Ti₂HfSe₆ (P-31m, trigonal), 2D sheet, 1-layer-thick film by HSEsol => calculated direct band gap 0.956 eV
Cu₂YbSi₂, (100)-oriented slab, thickness ≈ 8 Å, Au substituted for the outermost Cu by HSE06 => calculated energy band gap 0.00 eV
Al₃AgCo₂ (P4/mmm, tetragonal), neutral Al antisite on the Co site, 24 atoms per supercell by GGA-PBEsol => density of states N(E) averaged over approximately EF ± 0.4 eV 0.426 states/eV per atom, degree of spin polarisation around EF 4.94 %, total magnetization of the cell 2.013 Bohr magnetons, largest local magnetic moment (spin contribution) 0.432 Bohr magnetons
CrCu₂Na₂Te₄ (C2/m, monoclinic) by GGA-PBEsol => net spin moment 0.30 μB per atom